Simulation summary

Cu<sub>2</sub>GeSSe<sub>2</sub> (Cmc2<sub>1</sub>), (010)-plane biaxial strain: +1.2%
functional: MACE-MPA-0 (machine-learned potential)
cell volume per atom: 21 Å^3/atom

Ga<sub>3</sub>Al<sub>2</sub>Sb<sub>5</sub> (C2)
functional: r2SCAN+D4
cell volume per atom: 29 Å^3/atom

Cu2GeSTeSe (P21)
functional: r²SCAN
cell volume per atom: 22 Å^3/atom

ScZr2N3 (C2/m)
functional: HISS
cell volume per atom: 12 Å^3/atom